Simulation summary

When the reaction Ru(tmm)(CO)3(g) + SiH3CH3(g) → RuSi(s) + 5/3 CH3CCH(g) + 3 CO(g) + 8/3 H2(g) (tmm: trimethylenemethane) is calculated with RPBE//rev-vdW-DF2 (remark: this method missed its lab check, putting depositions too far uphill), the electronic reaction energy is 4.10 eV, the reaction free energy with each gas at 1 bar (200 °C) is 0.02 eV, the reaction free energy with each gas at 1 bar (300 °C) is -0.72 eV and the reaction free energy with each gas at 1 bar (400 °C) is -1.46 eV. We ran r²SCAN+rVV10//rev-vdW-DF2 on the reaction Co(CO)* → Co* + CO* on Co/Si-terminated CoSi(100) precovered with 13.7 Si per nm² (1.17 nm² cell) (remark: the same calculation in rev-vdW-DF2 missed its lab check on clean surfaces' barriers; the barrier may be too high, as the path starts above the reactants' lowest state; the saddle has no imaginary mode on a rigid slab; the slab's lower magnetic state isn't used) and found that its activation barrier from the adsorbed reactant is 1.77 eV. We ran LDA on Zn-Zr co-doped wurtzite AlN with 16.7% Zn and 16.7% Zr on the cation sites ((0001) film at +1% biaxial strain, one quasi-random Al32Zn8Zr8N48 cell) (remark: not checked against measurements) and found that its longitudinal sound speed along c at open circuit is 8.11 km/s. When a Zn atom (bonded to 4 O; 2.27 Å from the defect) at an O vacancy holding one H (charge +1; as H on metal; the missing O was bonded to 1 Ga and 2 Zn; nearest metals Ga at 1.7 Å, Zn at 2.2 Å, Zn at 2.3 Å, Ga at 3.2 Å and Ga at 3.4 Å) in a-InGaZnO4 is calculated with r2SCAN (remark: such values missed their lab check; a learned potential made the glass; the sign means little, as η is near 1), the quadrupole coupling C_Q of ⁶⁷Zn is 40.4 MHz and the field-gradient asymmetry η is 0.91. When a 2-atom Ni cluster on Ru(0001), with a full layer of H in fcc hollows (lowest form found, including any reaction with the surface) is calculated with r²SCAN+rVV10 (remark: this method missed its lab check; it reacts with the surface, and a lower structure may well be missing), the binding energy per atom against isolated adatoms (positive if bound) is 0.65 eV, the energy per atom relative to the bulk metal is 0.93 eV and the binding energy per atom against free atoms (positive if bound) is 3.92 eV. We ran transition-state theory on rev-vdW-DF2//r²SCAN+rVV10 on the reaction Ru(tmm)(CO)3 → Ru(tmm)(CO)2* + CO* (Ru(tmm)(CO)3 = tricarbonyl(trimethylenemethane)ruthenium) on bare TiN(100) (1.16 nm² cell, gas at 10 Pa) (remark: this method missed its lab check on sticking probabilities) and found that its Arrhenius activation energy of the reaction from the adsorbed state (250 °C) is 0.71 eV, its log10 of the rate constant of the reaction from the adsorbed state in s⁻¹ (250 °C) is 6.2, its log10 of the reverse rate constant in s⁻¹ (250 °C) is 4.6 and its log10 of the forward rate per site in s⁻¹, ignoring the reverse reaction (250 °C) is 0.5. When a layer of O adatoms on the N-terminated ε-TaN(10-11) surface (1.12 nm² cell) is calculated with r²SCAN+rVV10//rev-vdW-DF2 (remark: not checked against measurements; the surface itself rearranges; the thin slab's top layer has slid), the mean formation energy per adsorbate (12.5 per nm², against O2(g)) is -3.65 eV. When a boron atom occupying a carbon lattice site neighboring an oxygen atom occupying a carbon lattice site (B_C–O_C) in 4H-CSi (4H polytype, charge 0, spin 1/2, on the hexagonal site of C and the quasi-cubic site of C, about Cs symmetry, nucleus: Si with 4 C at 1.86 to 1.90 Å, 3.09 Å from the atom with the most spin, mean of 2 alike) is calculated with DD-PBE0 on HSE06 geometries, the net spin on the atom (in its Voronoi cell) is 0.011 electrons. We ran HSE06 on an oxygen atom occupying an arsenic lattice site neighboring a gallium vacancy (O_As–V_Ga) in cubic AsGa (in its lowest form at each charge) and found that its transition level above the valence band top at a hydrostatic volume change of -1.5% (0/-1) is 0.247 eV, its transition level above the valence band top at a hydrostatic volume change of +1.5% (0/-1) is 0.267 eV, its transition level above the valence band top at -2% biaxial strain in the (001) plane in the most favourable orientation (0/-1) is 0.094 eV, its transition level above the valence band top at +2% biaxial strain in the (001) plane in the most favourable orientation (0/-1) is 0.110 eV, its transition level above the valence band top at -1% strain under uniaxial stress along [110] in the most favourable orientation (0/-1) is 0.187 eV and its transition level above the valence band top at +1% strain under uniaxial stress along [110] in the most favourable orientation (0/-1) is 0.238 eV. We ran HSE06 on r²SCAN geometries on an In atom (bonded to 6 O at 2.09 to 2.43 Å) in a-In–Ga–Zn–O with cation ratio In:Ga:Zn = 2:2:1 (defect-free, quenched sample 1) (remark: such values missed their lab check, which had only other elements; a learned potential made the glass; the sign means little, as η is near 1) and found that its quadrupole coupling C_Q of ¹¹⁵In is -175 MHz. We ran r2SCAN on slip by 1/2[110] on (001) in cubic CdS [F-43m, No. 216] (between atomic planes 1.47 Å apart) (remark: not checked against measurements) and found that its unstable stacking fault energy (also relaxed sideways) is 1167 mJ/m² and its fraction of the slip at the energy's maximum (also relaxed sideways) is 0.5. We ran ωB97X-D3(BJ) on gaseous RuF(CO)4 (name: tetracarbonylfluororuthenium) and found that its Ru-F distance is 1.984 Å, its shortest Ru-C distance (center to ligand) is 1.892 Å, its longest Ru-C distance (center to ligand) is 1.980 Å, its smallest C-Ru-C angle is 92 degrees, its largest C-Ru-C angle is 165 degrees and its smallest C-Ru-F angle is 87 degrees.